Task: estimate the r2SCAN meta-GGA result for a neutral vacancy on the In sublattice (VIn) (site 6 of 6) in In6PAs5 (space group P1, #1) (24-atom cell).
Answer: mean outward relaxation of the nearest neighbours around the defect -0.171 Å and max. displacement of host atoms 0.221 Å